DFT results

Task: estimate the PBEsol result for Pt substituting for Ta in wolframite InTaO4 [P2/c] (1 in 4).
Answer: net spin magnetization integrated over the cell 1 Bohr magnetons and maximum local spin moment 0.306 Bohr magnetons

Q: What does r2SCAN give for Hf substituting for La (7-fold site) in La2SiO5 [P21/c] (1 in 8)?
A: The net spin magnetization integrated over the cell is 1 Bohr magnetons.

Task: estimate the r²SCAN+D3(BJ) result for O_F in tetragonal SrCuF₄ [No. 140] (1/16 substitution).
Answer: net spin magnetization integrated over the cell 5 Bohr magnetons and maximum local spin moment 1.000 Bohr magnetons

Task: estimate the r2SCAN result for vanadium at the Mg position (4-fold site) in trigonal Mg₃Nb₆O₁₁ [No. 164] (1/6 substitution) (remark: doubtful: the moment doesn't fit the electron count, so bands are partly filled on this k-mesh).
Answer: net spin magnetization integrated over the cell 2.125 Bohr magnetons and maximum local spin moment 1.620 Bohr magnetons

Task: estimate the r²SCAN+rVV10 result for Pt_Ag (5-fold site) in trigonal disilver hydrogen phosphate [No. 151] (1/6 substitution).
Answer: net spin magnetization integrated over the cell 1 Bohr magnetons and maximum local spin moment 0.262 Bohr magnetons

Task: estimate the LDA result for Co_Zr in monoclinic zirconium trisulphide [No. 11] (1/8 substitution) (remark: doubtful: the moment doesn't fit the electron count, so bands are partly filled on this k-mesh).
Answer: net spin magnetization integrated over the cell 0.886 Bohr magnetons and maximum local spin moment 0.558 Bohr magnetons

Task: estimate the PBEsol result for P_S in tetragonal In₂S₂Te [No. 109] (1/12 substitution) (remark: doubtful).
Answer: net spin magnetization integrated over the cell 0.333 Bohr magnetons and maximum local spin moment 0.084 Bohr magnetons

Task: estimate the PBEsol+U result for Cu_Nb in monoclinic gadolinium orthoniobate [No. 15] (25% Cu-doped).
Answer: net spin magnetization integrated over the cell 28 Bohr magnetons and maximum local spin moment 6.852 Bohr magnetons

Task: estimate the PBEsol result for V_Ge⁰ (site 2 of 6) in triclinic Ge₁₁Si [No. 1] (36 atoms/cell) (remark: doubtful).
Answer: net spin magnetization integrated over the cell 0.231 Bohr magnetons and maximum local spin moment 0.018 Bohr magnetons

Q: What does PBEsol give for V_S⁰ in orthorhombic ordered BeHgS₀.₅Te₁.₅ [No. 25] (32 atoms/cell) (remark: doubtful)?
A: The net spin magnetization integrated over the cell is 0.400 Bohr magnetons and the maximum local spin moment is 0.057 Bohr magnetons.

Q: What does mBEEF give for Ni_Al in β-silver aluminium oxide (1/8 substitution)?
A: The net spin magnetization integrated over the cell is 3 Bohr magnetons and the maximum local spin moment is 1.942 Bohr magnetons.

Task: estimate the N12 result for P substituting for S in Ag2Cu2TiS4 [I-42m] (1 in 16) (remark: doubtful: the moment doesn't fit the electron count, so bands are partly filled on this k-mesh).
Answer: net spin magnetization integrated over the cell 0.699 Bohr magnetons and maximum local spin moment 0.082 Bohr magnetons

Q: What does r²SCAN+D3(BJ)-ATM give for V_Cd⁰ (site 5 of 8) in trigonal ordered CdS₀.₃₇₅Se₀.₆₂₅ [No. 156] (48 atoms/cell) (remark: doubtful: the moment doesn't fit the electron count, so bands are partly filled on this k-mesh)?
A: The net spin magnetization integrated over the cell is 1.554 Bohr magnetons and the maximum local spin moment is 0.258 Bohr magnetons.

Q: What does rev-vdW-DF2 give for Sb_Ge in rhombohedral MgSc₂GeO₆ [No. 146] (25% Sb-doped)?
A: The net spin magnetization integrated over the cell is 0.999 Bohr magnetons and the maximum local spin moment is 0.251 Bohr magnetons.

Task: estimate the r²SCAN+rVV10 result for Bi_Pb in cubic NaPbIrH₆ [No. 216] (1/4 substitution) (remark: doubtful).
Answer: net spin magnetization integrated over the cell 0.309 Bohr magnetons and maximum local spin moment 0.043 Bohr magnetons

Task: estimate the r2SCAN result for Pd_Cu in orthorhombic AgCu₂PS₄ [No. 31] (6.25% Pd-doped).
Answer: net spin magnetization integrated over the cell 1 Bohr magnetons and maximum local spin moment 0.412 Bohr magnetons

Task: estimate the HSE06 result for V_Ga⁰ (site 6 of 7) in monoclinic Ga₇P₂As₂Sb₃ [No. 8] (42 atoms/cell) (remark: doubtful).
Answer: net spin magnetization integrated over the cell 0.500 Bohr magnetons and maximum local spin moment 0.065 Bohr magnetons

Task: estimate the PBEsol result for Ga substituting for Sn in CaMn2SnO6 [R3] (1 in 4).
Answer: net spin magnetization integrated over the cell 31 Bohr magnetons and maximum local spin moment 3.583 Bohr magnetons

Q: What does rVV10 give for Fe_Mo (next to 5 S and 1 Te) in monoclinic ordered W₀.₅Mo₀.₅S₁.₇₅Te₀.₂₅ [No. 6] (1/4 substitution)?
A: The net spin magnetization integrated over the cell is 2 Bohr magnetons and the maximum local spin moment is 1.794 Bohr magnetons.

Q: What does r2SCAN give for Cr_V in tetragonal VRu₂Si [No. 123] (1/8 substitution) (remark: doubtful: two programs disagree under PBEsol)?
A: The net spin magnetization integrated over the cell is 8.387 Bohr magnetons.

Task: estimate the r2SCAN result for B_Si in monoclinic V₂Si₂O₇ [No. 12] (1/6 substitution).
Answer: net spin magnetization integrated over the cell 11 Bohr magnetons and maximum local spin moment 1.592 Bohr magnetons

Q: What does r²SCAN+rVV10 give for Cr_Sc⁰ in rhombohedral ScIn₂CrS₆ [No. 146] (40 atoms/cell)?
A: The net spin magnetization integrated over the cell is 15 Bohr magnetons and the maximum local spin moment is 2.946 Bohr magnetons.

Q: What does r2SCAN give for As_S (site 2 of 2) in monoclinic ordered AgBS₁.₅Se₀.₅ [No. 5] (1/12 substitution)?
A: The net spin magnetization integrated over the cell is 0.999 Bohr magnetons and the maximum local spin moment is 0.280 Bohr magnetons.

Q: What does PBEsol give for V_In⁰ (site 6 of 6) in monoclinic ordered In₀.₇₅Ga₀.₁₂₅Al₀.₁₂₅N [No. 8] (32 atoms/cell)?
A: The net spin magnetization integrated over the cell is 2.995 Bohr magnetons and the maximum local spin moment is 0.583 Bohr magnetons.